DFT results

Within HISS, Rb2MgCl2Br2 [I4/mmm] is found to have an elastic constant C13 of 10.36 GPa, an elastic constant C33 of 33.95 GPa, an elastic constant C44 of 5.97 GPa, a Poisson's ratio (Hill average) of 0.285, a longitudinal speed of sound in a polycrystal of 3.218 km/s and a transverse speed of sound in a polycrystal of 1.764 km/s.